Calculated properties

Formula & Space group & Functional & Remark & Result \\
\hline
Sn6AsP5 & Cm & r2SCAN+rVV10 & - & hole mass (harmonic mean over directions) 0.224 m_e; highest zone-centre vibration of the computed cell 317.4 cm⁻¹; energy of mixing from SnP and SnAs in the C2/m structure 1.62 meV/atom \\
Ac₄N₂SeO₂ & No. 12 & TM & - & hole mass (harmonic mean over directions) 0.775 m_e \\
Y₃InO₆ & No. 146 & HSEsol & doubtful & hole mass (harmonic mean over directions) 3.270 m_e \\
Mg₂Cd₂SeS₃ & No. 1 & rev-vdW-DF2 & doubtful & hole mass (harmonic mean over directions) 0.563 m_e \\
Y2Se2S & P-1 & DFT-LDA & - & hole mass (harmonic mean over directions) 0.493 m_e \\
Pb2AlTaO6 & Fm-3m & DFT-LDA & - & hole mass (harmonic mean over directions) 0.432 m_e \\
MnAl₂S₂Se₂ & No. 1 & GGA-PBEsol & doubtful: two programs disagree under PBEsol & hole mass (harmonic mean over directions) 1.090 m_e \\
Li2O & Fm-3m & GGA-PBEsol & - & hole mass (harmonic mean over directions) 1.336 m_e \\